DFT results

With PBEsol ΔSCF on r2SCAN+rVV10 geometries, we obtain for a Cl atom (bonded to Zr; one of 4 alike) of intact adsorbed ZrCl4 on α-quartz SiO$_{2}$(10-10) with 7.6 vicinal silanols per nm² (coverage 0.76 per nm²) (remark: not checked against measurements) a core-level Cl 2p3/2 binding-energy shift (relative to Cl bonded to Zr in gaseous ZrCl4) of -1.27 eV.

Calculations on an O atom (of a hydroxyl; neighbours Zn at 1.97 Å (which has 4 O), Zn at 2.06 Å (4 O), Ga at 2.10 Å (5 O); H at 0.984 Å; 0.98 Å from the defect) at interstitial H (charge +1; as a hydroxyl; nearest metals Zn at 2.3 Å, Zn at 2.5 Å, Ga at 2.7 Å, Ga at 3.0 Å and In at 3.0 Å) in a-InGaZnO$_{4}$ cooled at a rate of 270 × 10¹² K/s (1 eV broadening, energy scale calibrated to ZnO's measured peak) with LAK with a full core hole on r2SCAN geometries (remark: not checked against measurements; a learned potential made the glass) yield a peak cross-section of the O K-edge absorption (1st of 2 peaks) of 1.36 Mb and a peak cross-section of the O K-edge absorption (2nd of 2 peaks) of 1.00 Mb.

Calculations on a free-standing ZrO$_{2}$ slab (parent phase: polar orthorhombic Pca21, orientation: (101), cation layers: 8) (polar axis c, at +1.5% biaxial strain, bare) with r2SCAN+rVV10 (remark: not checked against measurements; it may have no barrier to the lower form; only metastable) yield an effective coordination number in cation layer 6 (counted from the polarization's positive face) of 6.9.

Calculations on an O atom (neighbours Ga at 1.85 Å (which has 4 O), Ga at 1.86 Å (4 O), Zn at 2.10 Å (3 O); 3.36 Å from the defect) at an O vacancy (charge 0; the missing O was bonded to 2 Ga and 1 Zn; nearest metals Ga at 1.6 Å, Zn at 1.7 Å, Ga at 2.8 Å, Zn at 3.0 Å and Ga at 3.2 Å) in amorphous gallium zinc oxide with an atomic Ga:Zn ratio of 1:1 (1 eV broadening, energy scale calibrated to ZnO's measured peak) with r2SCAN with a full core hole (remark: such values missed their lab check; a learned potential made the glass) yield an onset of the O K-edge absorption (where the cross-section reaches 0.25 Mb) of 532.18 eV, a centroid of the O K-edge absorption (over 528 to 548 eV) of 538.64 eV, a peak energy of the O K-edge absorption (1st of 3 peaks) of 534.3 eV, a peak energy of the O K-edge absorption (2nd of 3 peaks) of 537.6 eV and a peak energy of the O K-edge absorption (3rd of 3 peaks) of 547.4 eV.

Calculations on the reaction Al(hfac)(CH3)* → Al(hfac)* + CH3* on Rh(100) (hfac: hexafluoroacetylacetonate) with optB88-vdW//rev-vdW-DF2 (remark: this method puts whole depositions too far uphill) yield a reaction energy (each species adsorbed separately) of 0.60 eV.

Calculations on Ge$_{Zn}$ in MgZn$_{7}$Se$_{8}$ (F-43m) (an ordered alloy, on the 4b site with 4 Se neighbours at a mean 2.47 Å) with DD-RSH-CAM yield an emission width at 300 K (electron capture at charge +2) of 0.44 eV.

With RPBE//r2SCAN+rVV10, we obtain for the etch step *Al + *NH2 + HBr(g) → *Al-Br + NH3(g) (HBr turning NH2 into NH3; once the site has reacted with 1 HBr) on AlN(10-10), with one F on each top Al and one H on each top N (0.93 nm² cell) (remark: not checked against measurements; includes a rearrangement after desorption; includes the relief of any strain from the step before; the reference surface relaxed to a lower form) a desorption energy of the gaseous product of -2.57 eV.

With DFT-PBEsol, we obtain for diffusion of the Si self-interstitial along the coincidence interface of B20 CoSi(001) with Ta-terminated WC-type TaN(0001) (matched at 8:21 surface cells, rotated by 0°, TaN strained by -0.5% and -1.5%) (remark: the same calculation in r2SCAN missed its lab check; an idealized interface; a path might leave an antisite behind; not relaxed in its magnetic state; the defect's lowest form includes an antisite, and might come apart; the interface was relaxed in a higher electronic state) a migration barrier in the easiest direction minus the bulk's of 1.23 eV.

Calculations on one impact of a neutral 5 eV H atom on H-terminated Si(100)-(2×1) (one H per dimer atom) (incident along the normal, on a line that passes 1.92 Å from Si 1.2 Å below the top and 0.14 Å from Si 2.5 Å below the top, slab at 0 K, at the moment of the greatest force on the projectile) with RPBE on r2SCAN geometries (remark: not checked against measurements; one trajectory, not a mean) yield a potential energy (relative to the slab at rest and the projectile far away) of 4.75 eV.

With DFT (LDA), we obtain for a 6-layer stack of MoS2 in AbA BcB CaC AbA CaC BcB stacking (sites lettered from the bottom, anions in capitals) (remark: not checked against measurements) a calculated band gap of 0.74 eV.

With DFT-r2SCAN, we obtain for an O atom (bonded to 1 In, 1 Ga and 1 Zn; 2.82 Å from the defect) at an O vacancy with one H 3.4 Å away (charge -1; as H on metal; the missing O was bonded to 2 In, 1 Ga and 1 Zn; the metals nearest to the vacant site are In at 1.9 Å, In at 1.9 Å, In at 2.5 Å, Zn at 2.5 Å and Ga at 3.3 Å) in amorphous In-Ga-Zn-O (In:Ga:Zn = 3:1:1) (remark: not checked against measurements; a learned potential made the glass; metals trap two of the electrons, and in HSE06 such forms are almost never as stable as charge +1; without the cell's charged background, about 0.2 eV higher per unit of positive charge; with the core hole its sign may differ) an initial-state O 1s binding-energy shift (relative to its element's mean in the defect-free film) of -0.22 eV and an initial-state O 1s binding-energy shift (relative to the same atom without the defect) of -0.05 eV.

With DD-r2SCAN, we obtain for Cd on Ga's site next to Cd on Ga's site in wurtzite GaN (P63mc) (in its lowest form at each charge) (remark: not checked against measurements) a lowest principal value of the elastic dipole (positive if it expands the crystal) (charge -1, Fermi level at the valence band top) of 18.3 eV, a middle principal value of the elastic dipole (positive if it expands the crystal) (charge -1, Fermi level at the valence band top) of 23.2 eV and a highest principal value of the elastic dipole (positive if it expands the crystal) (charge -1, Fermi level at the valence band top) of 24.9 eV.

Calculations on P42/nmc tetragonal Hf$_{0.25}$Zr$_{0.75}$O$_{2}$, Ga on 6.25% of cation sites, compensating O vacancies on 1.56% of O sites (stress-free, one quasi-random Zr23Hf7Ga2O63 cell) with DFT-HSE06 (remark: not checked against measurements) yield a mean optical permittivity of 4.60.

With r2SCAN+rVV10, we obtain for a surface Ta atom (bonded to H and 10 Ta; level with the adsorbate-free surface's top heavy atom) beside reacted Ru(EtCp)2 (split into C14H17Ru (on Ta) and H (on Ta)) on clean Ta(110) (coverage 0.81 per nm²) (remark: other products may be lower) a bond length Ta-H of 2.02 Å, a shortest bond length Ta-Ta of 2.78 Å and a longest bond length Ta-Ta of 3.31 Å.

With DFT-r2SCAN, we obtain for a Ga atom (bonded to 4 O; 3.09 Å from the defect) at an O vacancy (charge +2; the missing O was bonded to 3 In; nearest metals In at 2.5 Å, In at 2.6 Å, In at 2.9 Å, Ga at 3.1 Å and In at 3.2 Å) in amorphous indium gallium oxide with an atomic In:Ga ratio of 3:1 (remark: not checked against measurements; a learned potential made the glass; includes a lasting rearrangement of the glass; without the cell's charged background, about 0.2 eV higher per unit of positive charge; with the core hole its sign may differ) an initial-state Ga 1s binding-energy shift (relative to its element's mean in the defect-free film) of 0.07 eV and an initial-state Ga 1s binding-energy shift (relative to the same atom without the defect) of 0.15 eV.

With optB86b-vdW, we obtain for a bilayer of WSiGeN4 (N-Ge-N-W-N-Si-N from the bottom) on WSi2N4 in AbBcBbA AbBcBbA stacking (sites lettered from the bottom, anions in capitals, strained to a common lattice) (remark: not checked against measurements) an energy relative to AbBcBbA BcCaCcB stacking of 62.56 meV per unit cell, an interlayer spacing between the facing atomic planes of 3.423 Å and an electrostatic potential step (vacuum above minus below) of 528.2 mV.